According to WC, TaSiC2 (space group R3m) has a density of states N(E) averaged over approximately E_F ± 0.2 eV of 0.378 states/eV per atom and a mean carrier speed at the Fermi energy of 3.804 10⁵ m/s.